DFT results

Task: estimate the WC result for ordered Mg₀.₇₅Zn₀.₂₅Se (No. 156).
Answer: atomic volume 26 Å3/atom

Q: What does LDA give for TiNbCo₄ (No. 216) (ε_biax = +3.6% in the (111) plane)?
A: The magnetic moment per atom is 0.0 μB/atom.

Q: What does TPSS give for Mo₂N (No. 166)?
A: The density of states within about 0.2 eV of the Fermi energy is 0.560 states/eV per atom and the average Fermi velocity is 4.011 10⁵ m/s.

Task: estimate the HSE06 result for MnS2 (Fd-3m) (spins alternating (001) planes).
Answer: magnetic moment per atom 0.0 μB/atom

Q: What does PBEsol give for CdFe₄P₄S (No. 139)?
A: The magnetic moment per atom is 0.3 μB/atom.

Q: What does r2SCAN give for WMoN2 (Pmc21) (+3% biaxial strain in the (100) plane)?
A: The longest Mo–X distance (X = first-shell neighbor) is 2.311 Å and the ε_zz (z normal to the (100) plane) is -1.627 %.

Q: What does PBE give for Zr₄ZnGeC₂ (No. 187) (-1.2% [11-20] uniaxial strain)?
A: The density of states within about 0.2 eV of the Fermi energy is 0.559 states/eV per atom, the strain energy is 1.422 meV/atom and the uniaxial stress (tension positive) is -2.293 GPa.

Task: estimate the LDA result for Pb₂Si₂CGe₃ (No. 35) (using the Sn₂Si₂CGe₃ cell parameters).
Answer: avg. NN distance r_NN 2.218 Å